Computed values

Crystal, Space group, System, Functional, Remark, Isotropic ¹⁹³Ir hyperfine coupling a [MHz]
zinc-blende GaAs, F-43m, "interstitial Ir, charge +2, spin 1/2, about Cs symmetry, nucleus: Ir with 4 As at 2.42 to 2.46 Å and 1 Ga at 2.43 Å, part of the defect and with the most spin", HSE, "transition-metal guests' couplings missed their lab check; much of the isotropic part may be the PAW potential's error; the PAW potential made test molecules' isotropic parts too large; the orbital term is left out, and may be large; the isotropic part lacks core polarization; in a test radical the isotropic part was over 25% off the all-electron value", -34.0